DFT results

| Formula | System | Functional | Remark | Result |
|---|---|---|---|---|
| amorphous indium gallium zinc oxide with an atomic ratio of In:Ga:Zn = 1:4:1 | Ga atom (bonded to 4 O; 3.95 Å from the defect) at interstitial H (charge +1; as a hydroxyl; nearest metals Ga at 2.4 Å, Ga at 2.4 Å, Ga at 2.8 Å, Zn at 3.0 Å and Ga at 3.1 Å) | r2SCAN meta-GGA | such values missed their lab check; a learned potential made the glass | ⁷¹Ga quadrupole coupling constant (C_Q) -18.0 MHz; asymmetry ηQ of the quadrupole coupling tensor 0.86 |
| amorphous ternary oxide containing indium and gallium in a mole ratio of 1 to 2 | Ga atom (bonded to 4 O at 1.81 to 1.91 Å), defect-free, melt-quenched sample 5 | r²SCAN with semicore states | such values missed their lab check; a learned potential made the glass | ⁷¹Ga quadrupole coupling constant (C_Q) 25.8 MHz |
| amorphous ternary oxide containing gallium and zinc in a mole ratio of 2 to 1 | Ga atom (neighbours O at 1.83, 1.85 and 1.94 Å; H at 1.58 Å; nearest metal Ga at 2.95 Å; 1.58 Å from the defect) at interstitial H (charge -1; as H on metal; nearest metals Ga at 1.6 Å, Zn at 2.1 Å, Zn at 2.8 Å, Ga at 2.9 Å and Zn at 3.5 Å) | LAK on r²SCAN geometries | such values missed their lab check; a learned potential made the glass; usually not the lowest form at this charge; includes a lasting rearrangement of the glass; the sign means little, as η is near 1 | ⁷¹Ga quadrupole coupling constant (C_Q) -15.3 MHz; asymmetry ηQ of the quadrupole coupling tensor 0.99 |
| amorphous In-Ga-Zn oxide (In:Ga:Zn = 1:2:1) | Ga atom (bonded to 4 O at 1.84 to 1.92 Å), defect-free, quenched sample 8 | LAK on r²SCAN geometries | such values missed their lab check; a learned potential made the glass | ⁷¹Ga quadrupole coupling constant (C_Q) 16.8 MHz |
| amorphous Ga-Zn oxide (Ga:Zn = 1:2) | Ga atom (bonded to 4 O; 2.69 Å from the defect) at interstitial H (charge -1; as H on metal; nearest metals Zn at 1.7 Å, Ga at 1.8 Å, Ga at 2.7 Å, Zn at 2.8 Å and Zn at 3.0 Å) | HSE06 on r²SCAN geometries | such values missed their lab check; a learned potential made the glass; usually not the lowest form at this charge; includes a lasting rearrangement of the glass | ⁷¹Ga quadrupole coupling constant (C_Q) 17.6 MHz |
| amorphous ternary oxide containing gallium and zinc in a mole ratio of 5 to 1 | Ga atom (bonded to 5 O; 2.90 Å from the defect) at interstitial H (charge -1; as a hydroxyl; nearest metals Ga at 2.4 Å, Ga at 2.5 Å, Zn at 2.8 Å, Ga at 2.9 Å and Ga at 3.0 Å) | r2SCAN meta-GGA | such values missed their lab check; a learned potential made the glass; metals trap two of the electrons; includes a lasting rearrangement of the glass | ⁷¹Ga quadrupole coupling constant (C_Q) 22.9 MHz; asymmetry ηQ of the quadrupole coupling tensor 0.65 |
| amorphous In-Ga oxide (In:Ga = 1:5) | Ga atom (bonded to 5 O at 1.88 to 2.05 Å), defect-free, quenched sample 4 | r²SCAN with semicore states | such values missed their lab check; a learned potential made the glass | ⁷¹Ga quadrupole coupling constant (C_Q) -20.0 MHz |
| amorphous indium gallium zinc oxide with an atomic ratio of In:Ga:Zn = 10:1:1 | Ga atom (bonded to 4 O; to 5 O without the defect; 3.58 Å from the defect) at interstitial H (charge -1; as H on metal; nearest metals In at 1.8 Å, Zn at 2.2 Å, In at 2.8 Å, In at 3.2 Å and In at 3.2 Å) | LAK on r²SCAN geometries | such values missed their lab check; a learned potential made the glass; usually not the lowest form at this charge; includes a lasting rearrangement of the glass | ⁷¹Ga quadrupole coupling constant (C_Q) 21.5 MHz |
| amorphous indium gallium zinc oxide with an atomic ratio of In:Ga:Zn = 1:1:2 | Ga atom (bonded to 4 O at 1.80 to 1.89 Å) (the highest in coupling of 3 such), defect-free, melt-quenched sample 8 | r²SCAN with semicore states | such values missed their lab check; a learned potential made the glass | ⁷¹Ga quadrupole coupling constant (C_Q) 21.3 MHz |
| amorphous ternary oxide containing indium and gallium in a mole ratio of 1 to 1 | Ga atom (neighbours O at 1.83, 1.83 and 1.86 Å; H at 1.56 Å; nearest metal Ga at 3.13 Å; 1.56 Å from the defect) at an O vacancy holding one H (charge +1; as H on metal; the missing O was bonded to 2 In and 2 Ga; nearest metals Ga at 1.6 Å, In at 2.2 Å, In at 2.3 Å, Ga at 2.6 Å and Ga at 3.6 Å) | HSE06 on r²SCAN geometries | such values missed their lab check; a learned potential made the glass | ⁷¹Ga quadrupole coupling constant (C_Q) -12.5 MHz; asymmetry ηQ of the quadrupole coupling tensor 0.57 |
| amorphous indium gallium zinc oxide with an atomic ratio of In:Ga:Zn = 2:1:2 | Ga atom (bonded to 5 O at 1.83 to 2.09 Å), defect-free, melt-quenched sample 7 | r²SCAN with semicore states | such values missed their lab check; a learned potential made the glass | ⁷¹Ga quadrupole coupling constant (C_Q) -20.5 MHz |
| amorphous ternary oxide containing gallium and zinc in a mole ratio of 1 to 5 | Ga atom (bonded to 4 O; 3.25 Å from the defect) at interstitial H (charge -1; as H on metal; nearest metals Zn at 1.6 Å, Zn at 1.7 Å, Zn at 2.8 Å, Zn at 3.1 Å and Zn at 3.2 Å) | r2SCAN meta-GGA | such values missed their lab check; a learned potential made the glass; usually not the lowest form at this charge; includes a lasting rearrangement of the glass | ⁷¹Ga quadrupole coupling constant (C_Q) -13.6 MHz; asymmetry ηQ of the quadrupole coupling tensor 0.48 |
| amorphous Ga2O3 | Ga atom (bonded to 5 O at 1.89 to 2.06 Å), defect-free, quenched sample 7 | LAK on r²SCAN geometries | such values missed their lab check; a learned potential made the glass | ⁷¹Ga quadrupole coupling constant (C_Q) 16.3 MHz |
| amorphous indium gallium zinc oxide with an atomic ratio of In:Ga:Zn = 2:3:1 | Ga atom (bonded to 5 O; 3.58 Å from the defect) at interstitial H (charge -1; as H on metal; nearest metals Zn at 1.6 Å, Zn at 1.8 Å, In at 2.6 Å, Ga at 3.1 Å and Ga at 3.4 Å) | r2SCAN meta-GGA | such values missed their lab check; a learned potential made the glass; usually not the lowest form at this charge; includes a lasting rearrangement of the glass | ⁷¹Ga quadrupole coupling constant (C_Q) 16.0 MHz; asymmetry ηQ of the quadrupole coupling tensor 0.57 |
| amorphous indium gallium zinc oxide with an atomic ratio of In:Ga:Zn = 3:2:1 | Ga atom (bonded to 4 O at 1.81 to 1.87 Å) (the higher in coupling of 2 such), defect-free, melt-quenched sample 5 | LAK on r²SCAN geometries | such values missed their lab check; a learned potential made the glass | ⁷¹Ga quadrupole coupling constant (C_Q) 13.3 MHz |
| amorphous indium gallium zinc oxide with an atomic ratio of In:Ga:Zn = 3:1:1 | Ga atom (bonded to 5 O; 3.29 Å from the defect) at interstitial H (charge -1; as H on metal; nearest metals In at 1.9 Å, In at 1.9 Å, Ga at 3.2 Å, Ga at 3.3 Å and Ga at 3.3 Å) | LAK on r²SCAN geometries | such values missed their lab check; a learned potential made the glass; usually not the lowest form at this charge | ⁷¹Ga quadrupole coupling constant (C_Q) -20.1 MHz |
| amorphous indium gallium zinc oxide with an atomic ratio of In:Ga:Zn = 1:3:6 | Ga atom (bonded to 4 O; 3.32 Å from the defect) at an O vacancy holding one H (charge -1; as H on metal; the missing O was bonded to 1 Ga and 3 Zn; nearest metals Zn at 1.5 Å, Ga at 1.7 Å, Zn at 2.0 Å, Zn at 2.3 Å and Ga at 3.4 Å) | HSE06 on r²SCAN geometries | such values missed their lab check; a learned potential made the glass; metals trap two of the electrons, and in HSE06 such forms are almost never as stable as charge +1 | ⁷¹Ga quadrupole coupling constant (C_Q) -13.0 MHz |
| amorphous indium gallium zinc oxide with an atomic ratio of In:Ga:Zn = 4:1:1 | Ga atom (bonded to 4 O; 2.79 Å from the defect) at an O vacancy holding two H (charge +2; as one H on metal and a hydroxyl; the missing O was bonded to 3 In and 1 Zn; nearest metals In at 2.1 Å, In at 2.3 Å, Zn at 2.3 Å, In at 2.6 Å and Ga at 3.3 Å) | LAK on r²SCAN geometries | such values missed their lab check; a learned potential made the glass | ⁷¹Ga quadrupole coupling constant (C_Q) -20.0 MHz |
| amorphous Ga-Zn oxide (Ga:Zn = 1:1) | Ga atom (bonded to 3 O and 1 H; to 4 O without the defect; 1.80 Å from the defect) at an O vacancy holding two H (charge +2; as one H on metal and a hydroxyl; the missing O was bonded to 2 Ga and 1 Zn; nearest metals Ga at 1.9 Å, Ga at 1.9 Å, Ga at 3.5 Å, Zn at 3.8 Å and Ga at 3.8 Å) | r2SCAN meta-GGA | such values missed their lab check; a learned potential made the glass; includes a lasting rearrangement of the glass | ⁷¹Ga quadrupole coupling constant (C_Q) 24.6 MHz; asymmetry ηQ of the quadrupole coupling tensor 0.56 |
| amorphous indium gallium zinc oxide with an atomic ratio of In:Ga:Zn = 4:2:3 | Ga atom (bonded to 4 O; 2.71 Å from the defect) at an O vacancy with one H 3.7 Å away (charge -1; as H on metal; the missing O was bonded to 1 In, 1 Ga and 2 Zn; the metals nearest to the vacant site are Zn at 1.6 Å, In at 2.0 Å, In at 2.2 Å, Zn at 2.3 Å and Ga at 3.0 Å) | HSE06 on r²SCAN geometries | such values missed their lab check; a learned potential made the glass; it may ionize in a larger cell; metals trap two of the electrons, and in HSE06 such forms are almost never as stable as charge +1 | ⁷¹Ga quadrupole coupling constant (C_Q) 21.0 MHz |
| amorphous indium gallium zinc oxide with an atomic ratio of In:Ga:Zn = 2:1:1 | Ga atom (neighbours O at 1.82, 1.83 and 1.93 Å; H at 1.57 Å; nearest metal In at 3.13 Å; 1.57 Å from the defect) at an O vacancy holding one H (charge -1; as H on metal; the missing O was bonded to 1 In and 2 Ga; nearest metals Ga at 1.9 Å, Ga at 2.0 Å, In at 2.3 Å, In at 3.0 Å and Zn at 3.5 Å) | LAK on r²SCAN geometries | such values missed their lab check; a learned potential made the glass; it may ionize in a larger cell; metals trap two of the electrons, and in HSE06 such forms are almost never as stable as charge +1 | ⁷¹Ga quadrupole coupling constant (C_Q) 21.6 MHz; asymmetry ηQ of the quadrupole coupling tensor 0.23 |
| amorphous ternary oxide containing indium and gallium in a mole ratio of 2 to 1 | Ga atom (bonded to 5 O; 3.11 Å from the defect) at interstitial H (charge -1; as H on metal; nearest metals In at 1.8 Å, In at 1.8 Å, Ga at 3.0 Å, Ga at 3.1 Å and In at 3.3 Å) | r2SCAN meta-GGA | such values missed their lab check; a learned potential made the glass; usually not the lowest form at this charge | ⁷¹Ga quadrupole coupling constant (C_Q) 24.9 MHz; asymmetry ηQ of the quadrupole coupling tensor 0.31 |